Crystal	Symmetry	Case	Theory	Remark	Result
PdCoTi$_{2}$	P4/mmm, tetragonal	-	r2SCAN+rVV10	-	formation energy -0.44 eV/atom
SnAuSc	P6$_{3}$mc, hexagonal	(10-10) slab, film thickness 15.7 Å	CHGNet 0.3.0 (machine-learned potential)	-	surface energy 0.49 J/m2
τ-MnAl	P4/mmm	-	PBEsol+DMFT	-	largest lasting moment of a d shell in the paramagnet 2.505 μB; largest instantaneous moment of a d shell 2.925 μB
TiCu3O4	Cm	(010) surface, 4.4 Å film	r²SCAN	-	surface energy 0.86 J/m2
Zn$_{4}$PdHf	P6/mmm, hexagonal	neutral N at an interstitial site (N$_\text{i}$), 36-atom host supercell	PBEsol	-	density of states within about 0.4 eV of the Fermi level 0.327 states/eV per atom
1T-Ta$_{2}$CS$_{2}$	-	two-dimensional (2D) nanosheet, layer number N = 1	rVV10	-	work function 5.53 eV
Ni$_{5}$PdPtCo	P4/mmm, tetragonal	-	OFR2	-	net magnetic moment 0.75 μB/atom
In5AlAs6	P31m	neutral As vacancy (site 1 of 3), 36-atom cell, from the pure elements	PET-OMat-S (machine-learned potential)	-	formation energy 2.55 eV
ZrCuSiAs-type ZnLaAsO	-	Zn-site Hg (Hg$_\text{Zn}$), 1 in every 8 substituted	LDA	doubtful: it includes the strain energy of another functional's geometry	substitution energy 0.82 eV
Sn$_{3}$GeSi$_{2}$	Cm, monoclinic	Sn-site As (As$_\text{Sn}$) (site 2 of 6), 1 in every 18 substituted	optB86b-vdW	doubtful: it includes the strain energy of another functional's geometry	substitution energy 0.30 eV
CoZrHfSi$_{2}$	C2/m, monoclinic	-	r²SCAN	-	lattice constant a 9.857 Å; lattice constant b 3.852 Å; lattice constant c 9.375 Å; density 8.175 g/cm³; mean distance to the nearest neighbour 2.452 Å; β of the conventional cell 118.6 °
WSi	P4/nmm, tetragonal	(001) slab, film thickness 11.2 Å	HSE06	-	work function 4.22 eV
SiN$_{2}$	Pa-3, cubic	N-site Se (Se$_\text{N}$), 1 in every 16 substituted	HSE06	-	lattice constant a 4.548 Å; mean distance from the doped site to its nearest neighbour 1.968 Å; change in volume per atom 8.953 %
ZrFe$_{2}$SrO$_{6}$	Pmn2$_{1}$, orthorhombic	-	CHGNet 0.3.0 (machine-learned potential)	not the ground state	shear modulus (Hill average) 51.53 GPa; Young's modulus (Hill average) 136.6 GPa; Poisson's ratio (Hill average) 0.326; longitudinal speed of sound in a polycrystal 6.082 km/s; transverse speed of sound in a polycrystal 3.093 km/s; elastic Debye temperature 451.8 K
KGeNO	Pca21	(100) surface, 8.6 Å film	HSE06	-	computed smallest direct gap 3.570 eV
Hg	P63/mmc	(10-10) surface, 11.0 Å film	r²SCAN	doubtful: it includes the strain energy of another functional's geometry	surface energy 0.11 J/m2
Sn$_{3}$Hg$_{2}$CdAg$_{6}$S$_{6}$Se$_{6}$	P1, triclinic	-	r²SCAN	-	energy of mixing from Ag2HgSnS2Se2 and Ag2CdSnS2Se2 in the P1 structure 0.325 meV/atom
In$_{2}$Te	Cmcm, orthorhombic	-	r²SCAN	-	volume 30.8 Å³/atom
Pt$_{2}$CoRh$_{6}$	C2/m, monoclinic	(100) slab, film thickness 10.8 Å	PBEsol	-	surface energy 2.93 J/m2
Ir$_{2}$CaO$_{6}$	P-31m, trigonal	(11-20) slab, film thickness 10.5 Å	r²SCAN	-	largest spin moment on one atom 0.758 μB
Zn$_{2}$IrSr	R-3m, rhombohedral	(11-20) slab, film thickness 8.6 Å	r²SCAN	-	mean distance to the nearest neighbour 2.651 Å; distance between the film's outermost nuclei 6.684 Å; shortest distance between two atoms 2.469 Å
Al$_{3}$Ir$_{2}$La	Cmcm, orthorhombic	-	PBEsol	-	lowest optical phonon at the zone centre (negative if imaginary) 70.73 cm⁻¹
AgRhBa$_{2}$N	P4/mmm, tetragonal	-	PET-OMat-S (machine-learned potential)	-	shear modulus (Hill average) 25.94 GPa; Young's modulus (Hill average) 66.95 GPa; elastic constant C11 85.46 GPa; elastic constant C12 16.27 GPa; elastic constant C13 26.36 GPa; elastic constant C33 216.5 GPa
MoV$_{11}$	Immm, orthorhombic	(001) slab, film thickness 6.3 Å	HSE06	-	density of states within about 0.2 eV of the Fermi level 0.976 states/eV per atom
HfZr3Se4Te4	Cm	Sb substituting for Te (site 4 of 4), 25% Sb	LDA	-	density of states within about 0.4 eV of the Fermi level 0.365 states/eV per atom
ordered CdS$_{0.25}$Te$_{0.75}$	Pmm2, orthorhombic	Te-site Sb (Sb$_\text{Te}$) (site 2 of 2), 1 in every 12 substituted	PBEsol	doubtful	substitution energy 1.51 eV
NbPtGe	P21/m	(010) surface, 5.8 Å film	PBEsol	-	surface energy 2.14 J/m2
W$_{3}$Fe$_{5}$B$_{8}$	C2, monoclinic	-	PBEsol	-	formation energy -0.37 eV/atom
Ga$_{2}$TeSe$_{2}$	P1, triclinic	-	PET-OMat-S+D3(BJ) (machine-learned potential)	-	formation energy -0.47 eV/atom
La$_{8}$Sb$_{5}$Te	I-4, tetragonal	neutral Sb vacancy (V$_\text{Sb}$) (site 2 of 2), 28-atom host supercell	PBEsol	-	density of states within about 0.4 eV of the Fermi level 1.003 states/eV per atom
Ga$_{2}$B$_{3}$N$_{5}$	Cm, monoclinic	neutral N vacancy (V$_\text{N}$) (site 5 of 5), 30-atom supercell, elemental reference states	rMS-RPBEl	doubtful: it includes the strain energy of another functional's geometry	formation energy 4.22 eV
Co$_{4}$MnTi	F-43m, cubic	neutral Ti antisite on the Mn site (Ti$_\text{Mn}$), 24-atom host supercell	PBEsol	doubtful	mean outward shift of the defect site's first shell of neighbours 0.012 Å; largest shift of a host atom 0.067 Å